Sc2CS [R3m], +1% (0001) biaxial strain by PBEsol on HSE06 bands + spin-orbit coupling (remark: doubtful) → isotropically averaged electron mobility μ_e at 300 K 381.4 cm²/(V s), electron mobility at 300 K averaged over directions in the strained plane 466.4 cm²/(V s), hole mobility μ_h at 300 K (averaged over directions) 104.5 cm²/(V s), average hole mobility in the strained plane at 300 K 16.82 cm²/(V s), hole mobility perpendicular to the strained plane at 300 K 279.8 cm²/(V s)